Within PBEsol on HSE06 geometries, a silicon atom occupying a lanthanum lattice site paired with an yttrium atom occupying a lanthanum lattice site (SiLa–YLa) in hexagonal lanthanum sesquioxide (space group P-3m1) (charge 0, spin 1/2, about Cs symmetry, nucleus: La with 7 O at 2.39 to 2.88 Å, 3.69 Å from the atom with the most spin, mean of 2 alike) (remark: this charge is never the stable one) is found to have a net spin on the atom (in its Voronoi cell) of 0.111 electrons.
Within r²SCAN+rVV10//rev-vdW-DF2, cyclo[CH(SiCl)CHCHCHCH]* → cyclo[CH(Si)CHCHCHCH]* + Cl* on the Sc/Si-terminated ScSi(010) surface (axes c < a < b) (remark: the same calculation in rev-vdW-DF2 missed its lab check) is found to have an activation barrier from the adsorbed reactant of 0.02 eV.
the reaction CH3CH(CH3)N* → CH3C(CH3)N* + H* on Al-terminated NiAl(100) was studied in rev-vdW-DF2 (remark: not checked against measurements), where its reaction energy (each species adsorbed separately) equals -0.41 eV.
A platinum atom occupying a gallium lattice site (PtGa) in gallium monoarsenide (GaAs) (charge +1, spin 1, about Cs symmetry, nucleus: Pt with 4 As at 2.42 to 2.44 Å, part of the defect and with the most spin) was studied in r²SCAN on HSE06 geometries (remark: transition-metal guests' couplings missed their lab check; the ground state is unsure; sensitive to the k-mesh; much of the isotropic part may be the PAW potential's error; the orbital term is left out, and may be large; in a test radical the isotropic part was over 25% off the all-electron value), where its isotropic ¹⁹⁵Pt hyperfine coupling a equals -354 MHz.